First-principles data

We ran r2SCAN on P on Ru's site in RuAl (space group Pm-3m) (remark: not checked against measurements) and found that its E_f − E_f,min for P sites, Ru-rich limit bounded by zero native defect formation energy is 3.14 eV, its E_f − E_f,min for P sites, Al-rich limit bounded by zero native defect formation energy is 1.24 eV and its formation energy above that of the most favorable P site, for chemical potentials at the middle of their allowed range is 2.19 eV.